Simulation summary

* cubic calcium silver nitride (Ca6Ag16N) (space group Im-3m), neutral Vac_Ca, 46 atoms per supercell: HSE density of electronic states g(E) within roughly 0.4 eV on either side of the Fermi level 0.302 states/eV per atom
* TiTa2VSi8 (space group C2), neutral Ti-on-Si antisite (next to 2 Si, 4 Ta and 2 V), 36-atom cell: r²SCAN density of electronic states g(E) within roughly 0.4 eV on either side of the Fermi level 0.425 states/eV per atom
* NbNiSn (space group P63/mmc), neutral Ni vacancy, 36-atom cell: HISS density of electronic states g(E) within roughly 0.4 eV on either side of the Fermi level 0.417 states/eV per atom
* tetragonal strontium bismuth oxide (Sr7Bi3O2) (space group I4/mmm): GGA-PBEsol (remark: doubtful) density of electronic states g(E) within roughly 0.4 eV on either side of the Fermi level 0.445 states/eV per atom
* rhombohedral titanium vanadium molybdenum carbide (Ti2VMoC4) (space group R3m): GGA-PBEsol density of electronic states g(E) within roughly 0.4 eV on either side of the Fermi level 0.424 states/eV per atom
* monoclinic GeSi4C4Sn (space group Cm): HSE density of electronic states g(E) within roughly 0.4 eV on either side of the Fermi level 0.081 states/eV per atom
* orthorhombic cobalt nickel boride (CoNiB) (space group Fdd2), Ga_Co, sublattice concentration 1/8: HSE03 density of electronic states g(E) within roughly 0.4 eV on either side of the Fermi level 0.416 states/eV per atom
* tetragonal HfRh4Ga3 intermetallic (space group P4/mmm), neutral Rh_Ga (site 1 of 3), 32 atoms per supercell: HSE density of electronic states g(E) within roughly 0.4 eV on either side of the Fermi level 0.291 states/eV per atom
* tetragonal strontium platinum gold germanide (Sr2Pt3AuGe4) (space group P-4m2): r²SCAN density of electronic states g(E) within roughly 0.4 eV on either side of the Fermi level 0.415 states/eV per atom
* CoSiGe (space group P4/nmm): HSE density of electronic states g(E) within roughly 0.4 eV on either side of the Fermi level 0.246 states/eV per atom
* orthorhombic hafnium titanium nickel silicide (Hf2TiNi4Si4) (space group Immm): optB88-vdW density of electronic states g(E) within roughly 0.4 eV on either side of the Fermi level 0.426 states/eV per atom
* orthorhombic IrCuZn6 intermetallic (space group Pmm2), Li_Zn (site 1 of 4), sublattice concentration 1/24: GGA-PBEsol density of electronic states g(E) within roughly 0.4 eV on either side of the Fermi level 0.302 states/eV per atom
* Mg2AuZn3 (space group R-3m), Pb substituting for Mg, 25% Pb: DFT-LDA density of electronic states g(E) within roughly 0.4 eV on either side of the Fermi level 0.300 states/eV per atom
* monoclinic Ir2O2F3 (space group C2/c): DFT-LDA density of electronic states g(E) within roughly 0.4 eV on either side of the Fermi level 0.417 states/eV per atom
* hexagonal zirconium iron germanide (Zr2Fe3Ge) (space group P63/mmc), neutral Zr_Fe, 36 atoms per supercell: r²SCAN density of electronic states g(E) within roughly 0.4 eV on either side of the Fermi level 0.552 states/eV per atom, spin polarization around the Fermi energy -4.56 %, net spin magnetic moment per cell 24.15 μ_B, highest spin magnetic moment among all atomic sites 2.410 μ_B
* triclinic Pt4SSe5Te2 (space group P1), neutral Pt_Se (site 3 of 5), 24 atoms per supercell: r²SCAN density of electronic states g(E) within roughly 0.4 eV on either side of the Fermi level 0.217 states/eV per atom
* cubic TiNbV4 intermetallic (space group F-43m), W_Nb, sublattice concentration 1/4: r²SCAN density of electronic states g(E) within roughly 0.4 eV on either side of the Fermi level 1.567 states/eV per atom
* orthorhombic iron cobalt silicide (Fe5Co6Si) (space group Immm): GGA-PBEsol density of electronic states g(E) within roughly 0.4 eV on either side of the Fermi level 0.856 states/eV per atom, spin polarization around the Fermi energy -55.15 %, VRH shear modulus G 90.83 GPa, E_VRH 238.9 GPa, highest spin magnetic moment among all atomic sites 2.762 μ_B, Poisson's ratio from the Hill-averaged bulk and shear moduli 0.315
* monoclinic ZrTi6Sn4 intermetallic (space group C2/m): GGA-PBEsol density of electronic states g(E) within roughly 0.4 eV on either side of the Fermi level 1.029 states/eV per atom
* monoclinic cadmium zinc phosphide (CdZn2P2) (space group C2/m): SOGGA density of electronic states g(E) within roughly 0.4 eV on either side of the Fermi level 0.146 states/eV per atom
* rhombohedral Ba8Sr6Ir intermetallic (space group R-3), La_Ba (12-fold site), sublattice concentration 1/16: r²SCAN density of electronic states g(E) within roughly 0.4 eV on either side of the Fermi level 1.313 states/eV per atom
* monoclinic titanium molybdenum sulfide (Ti2Mo3S10) (space group Cm): r²SCAN density of electronic states g(E) within roughly 0.4 eV on either side of the Fermi level 0.298 states/eV per atom
* orthorhombic palladium copper antimonide (Pd5Cu2Sb) (space group Fmmm): GGA-PBEsol density of electronic states g(E) within roughly 0.4 eV on either side of the Fermi level 0.550 states/eV per atom
* CoNi2Au3Sn6 (space group C2/m): HSE density of electronic states g(E) within roughly 0.4 eV on either side of the Fermi level 0.348 states/eV per atom, VRH shear modulus G 45.44 GPa, E_VRH 120.1 GPa, Poisson's ratio from the Hill-averaged bulk and shear moduli 0.321